{"compound": "As₂Te₅", "space_group": "Fdd2", "method": "HSE06 hybrid DFT", "calculated direct band gap [eV]": 1.302, "harmonic average of the effective mass of holes over crystal directions [m_0]": 0.338}
{"compound": "B3N2P", "space_group": "Imm2", "system": "+1.2% biaxial strain in the (100) plane", "method": "HSE06 hybrid DFT", "calculated direct band gap [eV]": 1.375}
{"compound": "SnPbS2", "space_group": "Pm", "method": "PBEsol on HSE06 bands + spin-orbit coupling", "directionally averaged hole mobility at 300 K [cm2/V·s]": 84.06}
{"compound": "Na₂HgSnSe₂S₂", "space_group": "C2", "method": "SevenNet-0 (machine-learned potential)", "formation enthalpy [eV per atom]": -0.65}